Calculated properties

We ran r2SCAN+U on AgNiF₄ (silver nickel fluoride) in P2/c (remark: the magnetic order is undecided) and found that its total magnetic moment per atom is 0.00 μ_B/atom.
We ran optB86b-vdW on SnP₂Se₆ in R3 and found that its density ρ is 4.69 g/cc and its energy relative to competing phases is 4 meV/atom.
We ran G0W0 with the Bethe-Salpeter equation (from r2SCAN) on LiClO₄·H₂O in C2/c and found that its computed G0W0+BSE optical gap is 8.15 eV, its lowest direct excitonic transition energy from G₀W₀ and the Bethe–Salpeter equation is 8.17 eV and its computed electron–hole binding energy counted in the optical gap E_opt is 2.02 eV.
When CuSe₂O₅ in C2/c is calculated with r2SCAN, the E(lowest non-altermagnetic order) − E(lowest altermagnetic order) is 0.0 meV per magnetic atom, the average AM spin splitting is 0.029 eV and the max. AM spin splitting is 0.17 eV.